{"formula": "InGaP2 (110)/PdCu interface", "xc": "r2SCAN", "interface energy [J/m²]": -0.05}
{"formula": "aluminum antimonide (001)/scandium monoselenide interface", "xc": "r2SCAN", "interface energy [J/m²]": 0.16}
{"formula": "tungsten disulfide (0001)/AlInAs2 (112) [zincblende (110)] interface", "xc": "r2SCAN+rVV10", "work of separation [J/m²]": 0.24, "shortest distance across [Å]": 3.18, "interface dipole [eV]": 0.03}
{"formula": "ErSi on Si(001), with segregated Ag", "xc": "r2SCAN with HSE06 band edges", "remark": "this method failed its lab check; 4f levels left out", "electron barrier [eV]": 0.38, "hole barrier [eV]": 0.74}
{"formula": "Ti5Al2C3 (0001)/iron diselenide (010) interface", "xc": "r2SCAN+rVV10", "shortest distance across [Å]": 2.38, "interface dipole [eV]": -0.16}
{"formula": "titanium nitride (001)/bixbyite-structured indium oxide (110) interface", "xc": "r2SCAN+rVV10", "spacing [Å]": 1.91}
{"formula": "calcium selenide (100) with a nickel oxide (100) overlayer", "xc": "r2SCAN+rVV10 with HSE06 band edges", "valence offset (film less substrate) [eV]": -1.33, "conduction offset (film less substrate) [eV]": 0.45}
{"formula": "titanium nitride (100)/boron phosphate (100) interface", "xc": "r2SCAN+rVV10", "remark": "this method failed a lab check: work of separation", "work of separation [J/m²]": 0.41}